r²SCAN run on Sr2GeP4 (space group #122) finished: high-frequency dielectric constant ε∞ (r2SCAN) = 8.89
HSE run on BaBe2P2 (space group #139) finished: mean atomic volume = 17.9 Å³ per atom